transition-state theory on r2SCAN+rVV10 gives the reaction O-H* + Ru(cymene)(chd) → O-Ru(cymene)(chd·H)* (Ru(cymene)(chd) = (1,3-cyclohexadiene)(p-cymene)ruthenium) at a full inhibitor layer of acetic acid (bound by AcOH + OH* → C2H3O2* + H2O; 3.4 per nm²) on amorphous SiO₂ surface bearing 4.1 OH groups per nm² (1.45 nm² cell, gas at 10 Pa) (remark: not checked against measurements; a spectator ligand has slipped on or left its metal; no saddle was found; one patch of a glass that a learned potential made; the product can fall back, so it assumes a further step that takes 1 s; the products lie above the transition state; the slab has a lower form; with estimated vibrations) a lg(r_net / s⁻¹) per site, competing pathways excluded, T = 150 °C of -29.0, a lg(r_net / s⁻¹) per site, competing pathways excluded, T = 250 °C of -26.6 and a lg(r_net / s⁻¹) per site, competing pathways excluded, T = 350 °C of -24.9.